Calculated properties

When Ni2In-type calcium dihydride (relaxed from Cmcm) is calculated with RPA@r²SCAN, the total energy with respect to the Pnma structure is 73.69 meV atom⁻¹. We ran SevenNet-l3i5 (machine-learned potential) on fluorite-type stannic oxide and found that its total energy with respect to the Pnma structure is 109.2 meV atom⁻¹.